compound, case, method, remark, solution energy (taking up monoclinic HfO2 and giving off monoclinic ZrO2) [eV per Hf], change on doping in the vacuum-level step (face near the dopants minus far face) [eV]
"free-standing ZrO₂ slab (parent phase: tetragonal P42/nmc, orientation: (101), cation layers: 6)", "3.6 × 3.6 × 5.2 Å indexing cell, bare, 1 Zr replaced by Hf per 45 Å² cell, dopants in the top cation layer", r²SCAN on r²SCAN+rVV10 geometries, not checked against measurements, 0.173, 0.04